Simulation summary

| crystal | space group | functional | remark | mixing energy relative to RuGa and NiGa in the Pm3̄m structure [meV atom⁻¹] |
|---|---|---|---|---|
| NiRu₂Ga₃ | P3̄m1, #164 | GGA-PBE | doubtful: it includes the strain energy of another functional's geometry | -41.51 |